Simulation summary

Formula  Symmetry  Functional  Calculated band gap [eV]
Li6AsI3  P6_3mc  HSE06  2.65
KCl3  P4/mmm  r2SCAN  2.71